Calculated properties

Ca5Si3 (space group I4/mcm) by DFT (r2SCAN) -> DOS-weighted average phonon frequency ωav 178 cm-1, Debye temp. (from avg. phonon frequency) 341 K, max. phononic bandgap width 119 cm-1, vibrational zero-point energy 33.1 meV/atom, constant-volume specific heat (Cv, 298 K) 0.655 kJ/(kg K)
SrZnSbF (space group P4/nmm) by DFT (r2SCAN) -> DOS-weighted average phonon frequency ωav 143 cm-1, Debye temp. (from avg. phonon frequency) 275 K, max. phononic bandgap width 0 cm-1, vibrational zero-point energy 26.7 meV/atom, constant-volume specific heat (Cv, 298 K) 0.324 kJ/(kg K)